Crystal, Symmetry, Method, Equilibrium volume V_0 from ML force field relaxation only (no DFT relaxation) [Å³/atom], MLFF formation energy E_form of the MLFF-optimised structure without DFT re-optimisation [eV/atom], "MLP-predicted formation energy with respect to competing phases for a structure relaxed by the MLP only, without DFT [meV per atom]"
monoclinic SiPN3, "Cc, No. 9", "a learned potential, on a structure that the potential relaxed and DFT didn't", 11.07, -0.746, 7